Cd2ZnSeTe2 (P3m1), Br_Se center (next to 3 Cd and 1 Zn), 1 in 6; SCAN0; calculated widest band gap in the vicinity of the Fermi level 0.876 eV; calculated highest occupied to lowest unoccupied eigenvalue gap 0.000 eV
Cd2MnSbO6 (C2/m); DD-RSH-CAM (remark: not the ground state); calculated widest band gap in the vicinity of the Fermi level 3.711 eV; calculated highest occupied to lowest unoccupied eigenvalue gap 3.711 eV; maximum local spin moment 3.631 Bohr magnetons